Formula	Space group	System	Functional	d_min(F–Hf), q = +1 [angstrom]	d_min(F–Hf), q = -1 [angstrom]
HfO2	Pca21	interstitial F	DD-RSH-CAM	2.05	2.15